Q: What does r²SCAN give for PbTa on amorphous HfSiO4 (remark: a learned potential made the glass)?
A: The work function of the parted electrode is 4.105 eV and the unrelaxed work of separation is 0.147 J/m².

Q: What does r²SCAN give for a crystalline NbTaC₂ electrode on amorphous ZrO₂, interfacial oxygen 2 nm⁻² (remark: a learned potential made the glass)?
A: The work function of the parted electrode is 5.452 eV and the unrelaxed work of separation is 3.945 J/m².